Calculated properties

Q: What does r2SCAN+rVV10 give for Ba₂Pt₃AuSb₄ (P4̄m2)?
A: The volume is 24.4 Å3/atom.

Q: What does r2SCAN+rVV10 give for ordered SrTe₀.₅S₀.₅ (P4/mmm)?
A: The volume is 32.4 Å3/atom.